First-principles data

Crystal & Symmetry & Functional & Result \\
\hline
Ba$_2$MgPt$_2$ & Ibam & r2SCAN & absorptive part of the interband relative permittivity at 3 eV 9.7; absorptive part of the interband relative permittivity at 5 eV 5.0 \\
CInNTi$_3$ & P$\bar{3}$m1 & r2SCAN & Re ε$_r$ at 633 nm wavelength 3.4; imaginary part of the relative permittivity at 633 nm 22 \\
AlAu$_2$Zn$_2$ & Pmmn & r2SCAN & average QTAIM charge of Au -1.40 e; average QTAIM charge of Zn 0.50 e; average QTAIM charge of Al 1.81 e \\
Nb3SBr7 & P3m1 & r2SCAN+rVV10 & valence-band hole effective mass within the ab plane 6.4 m₀; hole effective mass along c 7.8 m₀ \\
L12 CrPd$_3$ & - & r2SCAN & wavelength of the reflectance dip 520 nm; dip reflectance 51 % \\
CdCs$_3$Pu$_2$S$_6$ & C2/m & r2SCAN+rVV10 & magnetisation μ$_{0M}$ 0.30 T; P(E$_F$) 100 % \\
AlFeLa & C2/m & r2SCAN & Fermi-level DOS projected onto La 5d orbitals (per eV per La atom) 0.43; Fermi-level DOS projected onto La 4f orbitals (per eV per La atom) 0.052; Fermi-level DOS projected onto Fe 3d orbitals (per eV per Fe atom) 0.33; Fermi-level DOS projected onto Al 3p orbitals (per eV per Al atom) 0.25 \\
double perovskite Ca2FeMoO6 & - & r2SCAN+U & elastic constant C$_{11}$ 225 GPa; elastic constant C$_{12}$ 103 GPa; elastic constant C$_{13}$ 106 GPa; elastic constant C$_{22}$ 209 GPa; elastic constant C$_{23}$ 123 GPa; elastic constant C$_{33}$ 254 GPa \\
HfP$_3$Rh$_6$Si & P$\bar{6}$ & r2SCAN & average Bader volume of Hf 13.2 Å³; average Bader volume of Rh 15.3 Å³; average Bader volume of Si 10.0 Å³; average Bader volume of P 13.4 Å³ \\
GaZrSbO6 & P42nm & r2SCAN & distance between the nearest antimony and oxygen atoms 1.99 Å; distance between the nearest gallium and oxygen atoms 2.00 Å; distance between the nearest zirconium and oxygen atoms 2.08 Å \\
Sc2Pd4Al3 & Cmce & r2SCAN & Fermi-level DOS projected onto Sc 3d orbitals (per eV per Sc atom) 0.95; Fermi-level DOS projected onto Pd 4d orbitals (per eV per Pd atom) 0.17; Fermi-level DOS projected onto Al 3p orbitals (per eV per Al atom) 0.39 \\
Pr3Ni4Ge4 & Immm & r2SCAN & distance between the nearest nickel and germanium atoms 2.35 Å; distance between the nearest praseodymium and germanium atoms 3.11 Å; distance between the nearest praseodymium and nickel atoms 3.12 Å \\
La2Ir3ZnAs4 & P-4m2 & r2SCAN & colour parameter L* 70; a* value 3; yellowness (b*) 1; C*$_{ab}$ 3 \\
C$_2$CrIn$_2$Ti$_3$ & P3m1 & r2SCAN & Fermi-level DOS projected onto Ti 3d orbitals (per eV per Ti atom) 0.46; Fermi-level DOS projected onto Cr 3d orbitals (per eV per Cr atom) 0.43; Fermi-level DOS projected onto In 5s orbitals (per eV per In atom) 0.034; Fermi-level DOS projected onto In 5p orbitals (per eV per In atom) 0.14; Fermi-level DOS projected onto C 2p orbitals (per eV per C atom) 0.039 \\
Tl2HgCl3F & Immm & r2SCAN+rVV10 & formation energy relative to the convex hull 57 meV atom⁻¹; atomization energy per atom 2.68 eV/atom; density ρ 6.50 g/cm^3; E$_{form}$ (SOC) -1.153 eV/atom \\
Ag$_4$La$_3$Mg & P4/mmm & r2SCAN & electronic density of states at the Fermi level N(E$_F$) 0.81 per eV per atom \\